Relaxed structures from a DFT study of Ca on C's site in SiC (P63mc); 4H polytype, hexagonal (h) C site, Ca relaxed off the site

They can include metastable forms, forms that only their symmetry keeps from distorting, and reference structures, such as a clean host or a free molecule. Many lattices were held, and may come from another functional.

A supercell with the defect (35 C, 1 Ca and 36 Si atoms, charge +3, net moment 1 μB), relaxed in r2SCAN:
72
Lattice="9.228 0 0 4.614 7.9917 0 0 0 10.0714" pbc="T T T"
Si 0.015 0.015 0.004
Si 7.713 2.666 0.005
Si 6.168 5.335 0.023
Si 10.762 7.987 0.018
C 1.646 2.724 1.806
C 0.037 0.041 1.921
C 3.094 0.003 1.879
C 6.173 0.01 1.912
C 4.658 2.675 1.877
C 7.746 2.673 1.922
C 6.174 5.338 1.899
C 9.242 5.338 1.878
C 3.11 5.357 1.877
Si 9.387 1.865 2.396
Si 3.133 1.779 2.464
Si 6.186 1.789 2.504
Si 4.632 4.448 2.488
Si 7.713 4.452 2.495
Si 10.799 4.484 2.463
Si 6.175 7.114 2.496
Si 9.242 7.109 2.507
Si 12.335 7.123 2.504
C 3.102 1.752 4.357
C 6.138 1.765 4.423
C 4.61 4.435 4.394
C 7.713 4.471 4.393
C 10.76 4.474 4.354
C 6.191 7.107 4.393
C 9.217 7.096 4.404
C 12.288 7.094 4.424
Si 1.641 2.723 4.885
Si 3.091 0.006 5.047
Ca 8.577 1.395 4.984
Si 4.55 2.654 5.039
Si 6.167 5.335 5.025
Si 9.242 5.335 5.046
Si 12.265 5.274 5.039
Si 10.709 7.957 5.074
Si 6.975 3.12 5.325
Si 4.653 7.138 5.327
C 10.692 2.619 6.814
C 4.581 2.646 6.924
C 6.142 5.319 6.942
C 9.213 5.318 6.915
C 12.274 5.305 6.924
C 7.676 7.98 6.915
C 10.737 7.973 6.939
C 7.635 2.651 6.967
C 13.805 7.946 6.968
Si 1.534 0.865 7.54
Si 3.036 3.526 7.523
Si 9.209 3.557 7.54
Si 7.623 0.847 7.623
Si 4.588 0.874 7.574
Si 6.083 3.556 7.645
Si 4.585 6.149 7.644
Si 7.689 6.213 7.567
Si 10.743 6.196 7.574
C 1.542 0.893 9.425
C 9.236 3.549 9.425
C 3.088 3.556 9.404
C 7.692 6.214 9.445
C 4.619 0.886 9.455
C 7.692 0.886 9.477
C 6.156 3.555 9.495
C 4.621 6.213 9.493
C 10.769 6.217 9.455
Si 1.566 2.677 10.012
Si 4.614 2.659 10.068
Si 3.074 5.325 10.068
Si 9.23 5.329 10.06
Si 7.694 7.989 10.06

A supercell with the defect (127 C, 1 Ca and 128 Si atoms, charge +3, net moment 1 μB), relaxed in r2SCAN:
256
Lattice="12.304 0 0 6.152 10.6556 0 0 0 20.1428" pbc="T T T"
C 1.64 2.723 1.813
C 0.037 0.035 1.926
C 3.096 0.003 1.88
C 6.17 0.007 1.884
C 9.252 0.014 1.913
C 4.656 2.679 1.864
C 7.721 2.673 1.89
C 10.814 2.679 1.925
C 6.168 5.337 1.879
C 9.24 5.337 1.88
C 12.317 5.344 1.88
C 3.11 5.357 1.864
C 4.637 8.013 1.89
C 7.704 7.998 1.88
C 10.782 8.001 1.88
C 13.857 8.004 1.884
Si 12.454 1.863 2.404
Si 3.137 1.784 2.465
Si 6.176 1.782 2.495
Si 9.253 1.794 2.509
Si 4.632 4.451 2.495
Si 7.702 4.451 2.495
Si 10.779 4.464 2.496
Si 13.879 4.49 2.465
Si 6.167 7.108 2.495
Si 9.247 7.115 2.483
Si 12.318 7.119 2.505
Si 15.396 7.122 2.495
Si 7.717 9.767 2.496
Si 10.786 9.773 2.505
Si 13.854 9.775 2.508
Si 16.946 9.781 2.509
C 3.128 1.76 4.362
C 6.136 1.766 4.397
C 9.202 1.774 4.435
C 4.612 4.44 4.4
C 7.684 4.45 4.408
C 10.754 4.517 4.397
C 13.853 4.494 4.362
C 6.157 7.094 4.408
C 9.258 7.122 4.387
C 12.307 7.11 4.405
C 15.362 7.095 4.397
C 7.75 9.72 4.397
C 16.903 9.745 4.435
C 10.772 9.768 4.405
C 13.833 9.763 4.409
Si 1.67 2.74 4.891
Si 3.1 -0.001 5.039
Ca 11.661 1.403 5.014
Si 4.621 2.666 5.028
Si 3.081 5.333 5.027
Si 6.132 5.316 5.047
Si 12.315 5.349 5.039
Si 9.179 5.416 5.038
Si 7.741 7.905 5.038
Si 10.787 8.004 5.039
Si 13.832 7.986 5.04
Si 12.294 10.65 5.04
Si 7.595 2.667 5.053
Si 4.568 7.907 5.053
Si 15.32 10.621 5.078
Si 10.027 3.159 5.32
Si 6.21 9.766 5.32
C 13.761 2.617 6.817
C 4.582 2.649 6.909
C 7.645 2.655 6.943
C 6.128 5.314 6.93
C 9.205 5.332 6.933
C 12.283 5.321 6.914
C 15.351 5.308 6.909
C 7.682 7.97 6.933
C 10.753 7.984 6.921
C 13.824 7.979 6.922
C 16.888 7.957 6.942
C 9.211 10.641 6.914
C 12.284 10.646 6.922
C 15.344 10.635 6.944
C 10.698 2.662 6.964
C 18.42 10.597 6.964
Si 1.53 0.86 7.548
Si 3.038 3.53 7.525
Si 12.276 3.559 7.548
Si 10.692 0.845 7.626
Si 4.595 0.876 7.562
Si 7.647 0.875 7.584
Si 6.103 3.542 7.577
Si 9.14 3.57 7.646
Si 4.582 6.177 7.577
Si 7.657 6.196 7.586
Si 10.753 6.218 7.571
Si 13.823 6.205 7.562
Si 6.124 8.793 7.647
Si 15.348 8.849 7.584
Si 9.223 8.867 7.571
Si 12.288 8.87 7.567
C 1.514 0.876 9.431
C 4.595 0.875 9.445
C 3.04 3.531 9.419
C 12.282 3.537 9.431
C 13.822 6.204 9.445
C 7.67 0.879 9.461
C 10.745 0.875 9.472
C 6.124 3.54 9.456
C 9.196 3.549 9.493
C 4.591 6.196 9.456
C 7.668 6.203 9.462
C 10.747 6.205 9.451
C 6.133 8.852 9.493
C 9.21 8.868 9.451
C 12.288 8.87 9.45
C 15.363 8.866 9.461
Si 4.586 2.65 10.075
Si 7.656 2.652 10.104
Si 10.75 2.661 10.094
Si 13.82 2.651 10.073
Si 6.13 5.314 10.094
Si 9.212 5.331 10.104
Si 12.288 5.319 10.079
Si 15.354 5.31 10.075
Si 7.685 7.975 10.104
Si 10.753 7.984 10.086
Si 13.822 7.979 10.087
Si 16.89 7.968 10.104
Si 9.213 10.646 10.079
Si 12.283 10.644 10.087
Si 15.352 10.639 10.1
Si 18.446 10.643 10.094
C 4.599 2.658 11.955
C 7.676 2.658 11.973
C 10.756 2.659 11.965
C 13.829 2.656 11.952
C 6.142 5.322 11.967
C 9.218 5.326 11.974
C 12.293 5.32 11.957
C 15.368 5.317 11.955
C 7.684 7.984 11.974
C 10.756 7.986 11.963
C 13.831 7.985 11.963
C 16.906 7.982 11.973
C 12.293 10.65 11.963
C 15.37 10.649 11.97
C 18.447 10.65 11.965
C 9.216 10.65 11.957
Si 3.066 1.772 12.592
Si 6.139 1.771 12.598
Si 9.219 1.772 12.602
Si 12.297 1.772 12.598
Si 4.604 4.434 12.595
Si 7.681 4.437 12.604
Si 10.76 4.438 12.601
Si 13.833 4.433 12.592
Si 6.145 7.098 12.604
Si 9.224 7.102 12.608
Si 12.296 7.099 12.596
Si 15.369 7.095 12.598
Si 7.685 9.764 12.601
Si 10.758 9.764 12.596
Si 13.831 9.762 12.601
Si 16.91 9.762 12.602
C 3.077 1.777 14.481
C 6.153 1.777 14.484
C 9.23 1.777 14.488
C 12.306 1.778 14.485
C 4.615 4.441 14.482
C 7.691 4.441 14.489
C 10.768 4.441 14.487
C 13.843 4.441 14.481
C 6.153 7.105 14.489
C 9.23 7.105 14.492
C 12.305 7.105 14.484
C 15.381 7.105 14.484
C 7.691 9.77 14.487
C 10.767 9.769 14.484
C 13.843 9.769 14.488
C 16.92 9.77 14.488
Si 0.001 0.002 15.108
Si 3.078 0.002 15.105
Si 6.153 0.001 15.108
Si 9.23 0.001 15.11
Si 1.54 2.666 15.104
Si 4.616 2.664 15.102
Si 7.692 2.664 15.109
Si 10.768 2.665 15.108
Si 3.077 5.33 15.102
Si 6.152 5.328 15.107
Si 9.23 5.328 15.11
Si 12.306 5.329 15.105
Si 4.615 7.994 15.109
Si 7.691 7.994 15.11
Si 10.769 7.994 15.108
Si 13.843 7.993 15.108
C 0.008 0.007 16.997
C 3.085 0.005 16.993
C 6.161 0.005 16.996
C 9.237 0.006 17
C 1.549 2.671 16.992
C 4.627 2.667 16.987
C 7.702 2.667 16.997
C 10.776 2.668 16.997
C 3.085 5.338 16.987
C 6.16 5.332 16.993
C 9.236 5.331 16.998
C 12.312 5.334 16.993
C 4.622 8 16.998
C 7.696 7.998 16.998
C 10.774 7.997 16.995
C 13.851 7.998 16.996
Si 1.549 0.893 17.612
Si 4.624 0.892 17.615
Si 7.699 0.891 17.622
Si 10.775 0.893 17.622
Si 3.095 3.562 17.6
Si 6.164 3.557 17.614
Si 9.24 3.555 17.62
Si 12.314 3.559 17.612
Si 4.624 6.224 17.614
Si 7.697 6.22 17.616
Si 10.774 6.221 17.616
Si 13.851 6.222 17.615
Si 6.16 8.888 17.62
Si 9.237 8.884 17.616
Si 12.312 8.884 17.618
Si 15.388 8.886 17.622
C 1.557 0.9 19.514
C 4.629 0.895 19.515
C 7.706 0.893 19.525
C 10.782 0.897 19.531
C 3.113 3.573 19.488
C 6.176 3.56 19.512
C 9.249 3.556 19.527
C 12.324 3.562 19.514
C 4.633 6.232 19.512
C 7.702 6.223 19.514
C 10.777 6.223 19.514
C 13.855 6.225 19.514
C 6.166 8.895 19.527
C 9.24 8.885 19.514
C 12.316 8.886 19.516
C 15.393 8.89 19.525
Si 0.021 0.02 20.129
Si 3.094 0.004 20.121
Si 6.166 0.005 20.129
Si 9.243 0.008 20.14
Si 1.584 2.69 20.079
Si 4.641 2.675 20.113
Si 7.709 2.67 20.13
Si 10.794 2.673 20.129
Si 3.099 5.345 20.113
Si 6.167 5.336 20.122
Si 9.241 5.337 20.124
Si 12.316 5.341 20.121
Si 4.629 8.005 20.13
Si 7.705 7.998 20.124
Si 10.78 8 20.125
Si 13.854 8.001 20.129

A supercell with the defect (35 C, 1 Ca and 36 Si atoms, charge +3, net moment 1 μB), relaxed in HSE06 with r2SCAN's correction to the forces for the k-mesh:
72
Lattice="9.2062 0 0 4.6031 7.9728 0 0 0 10.0483" pbc="T T T"
Si 0.007 0.013 0.011
Si 4.593 2.651 0
Si 7.687 2.656 0.012
Si 6.145 5.319 0.028
Si 12.264 5.309 -0.001
Si 10.727 7.965 0.023
C 1.64 2.718 1.805
C 0.033 0.044 1.924
C 3.081 0.002 1.876
C 6.154 0.009 1.912
C 4.643 2.668 1.876
C 7.726 2.664 1.925
C 3.099 5.344 1.877
C 6.154 5.325 1.901
C 9.215 5.324 1.876
Si 9.368 1.866 2.402
Si 3.124 1.776 2.459
Si 6.17 1.787 2.503
Si 4.619 4.439 2.488
Si 7.692 4.442 2.493
Si 10.772 4.477 2.459
Si 6.158 7.1 2.494
Si 9.217 7.094 2.503
Si 12.304 7.108 2.503
C 3.093 1.751 4.346
C 10.733 4.467 4.344
C 6.123 1.767 4.419
C 4.604 4.431 4.391
C 7.696 4.462 4.387
C 6.175 7.097 4.387
C 9.195 7.083 4.396
C 12.261 7.081 4.419
Si 1.627 2.714 4.863
Si 3.08 0.009 5.038
Ca 8.549 1.392 4.984
Si 4.532 2.649 5.028
Si 6.156 5.329 5.01
Si 9.218 5.325 5.037
Si 12.231 5.261 5.028
Si 10.68 7.939 5.065
Si 6.956 3.115 5.318
Si 4.639 7.124 5.32
C 10.657 2.609 6.792
C 4.566 2.639 6.909
C 6.121 5.304 6.922
C 9.186 5.304 6.902
C 12.241 5.292 6.909
C 7.652 7.96 6.902
C 10.706 7.952 6.926
C 7.607 2.643 6.955
C 13.765 7.923 6.957
Si 1.521 0.86 7.525
Si 3.017 3.512 7.503
Si 9.178 3.543 7.524
Si 7.596 0.841 7.612
Si 4.569 0.869 7.559
Si 6.058 3.545 7.635
Si 4.566 6.129 7.634
Si 7.661 6.194 7.551
Si 10.71 6.178 7.56
C 1.526 0.885 9.405
C 4.596 0.878 9.436
C 3.069 3.542 9.382
C 9.203 3.534 9.406
C 7.661 6.193 9.425
C 10.732 6.196 9.436
C 7.661 0.878 9.461
C 6.13 3.541 9.48
C 4.598 6.193 9.478
Si 1.553 2.668 9.991
Si 9.199 5.313 10.038
Si 7.667 7.967 10.038

A supercell with the defect (35 C, 1 Ca and 36 Si atoms, charge +3, net moment 1 μB), relaxed in PBEsol with r2SCAN's correction to the forces for the k-mesh:
72
Lattice="9.2371 0 0 4.6185 7.9995 0 0 0 10.0796" pbc="T T T"
Si 0.006 0.012 0.01
Si 4.607 2.659 -0.001
Si 7.712 2.665 0.012
Si 6.165 5.337 0.027
Si 10.762 7.991 0.023
C 1.641 2.725 1.814
C 0.031 0.04 1.926
C 3.091 0.002 1.881
C 6.174 0.008 1.917
C 4.658 2.677 1.882
C 7.749 2.673 1.928
C 6.175 5.342 1.906
C 9.245 5.342 1.88
C 3.109 5.361 1.882
Si 9.39 1.866 2.417
Si 3.133 1.782 2.467
Si 6.19 1.792 2.51
Si 4.634 4.454 2.495
Si 7.718 4.456 2.498
Si 10.806 4.49 2.466
Si 6.178 7.123 2.499
Si 9.248 7.117 2.51
Si 12.345 7.132 2.51
C 3.104 1.757 4.361
C 6.147 1.769 4.428
C 4.622 4.45 4.403
C 7.726 4.48 4.396
C 10.768 4.483 4.357
C 6.2 7.124 4.396
C 9.226 7.108 4.408
C 12.301 7.109 4.43
Si 1.634 2.725 4.889
Ca 8.584 1.403 5.021
Si 4.552 2.66 5.045
Si 6.179 5.347 5.024
Si 12.273 5.281 5.043
Si 3.093 0.01 5.054
Si 9.25 5.344 5.053
Si 10.718 7.968 5.079
Si 6.981 3.124 5.332
Si 4.655 7.153 5.333
C 10.694 2.618 6.817
C 4.581 2.647 6.931
C 6.142 5.323 6.94
C 9.217 5.321 6.923
C 12.282 5.309 6.93
C 7.678 7.987 6.924
C 10.741 7.979 6.947
C 7.635 2.65 6.981
C 13.81 7.951 6.981
Si 1.526 0.862 7.549
Si 3.027 3.524 7.527
Si 9.209 3.555 7.549
Si 7.621 0.843 7.636
Si 4.584 0.872 7.582
Si 7.687 6.215 7.574
Si 10.746 6.198 7.582
Si 6.079 3.557 7.656
Si 4.581 6.149 7.656
C 1.531 0.887 9.436
C 9.233 3.546 9.436
C 3.078 3.553 9.412
C 4.611 0.881 9.465
C 7.687 0.881 9.492
C 6.149 3.553 9.51
C 4.614 6.213 9.507
C 7.686 6.214 9.454
C 10.767 6.217 9.465
Si 1.556 2.675 10.025
Si 9.229 5.331 10.069
Si 12.304 5.326 10.078
Si 7.692 7.993 10.069
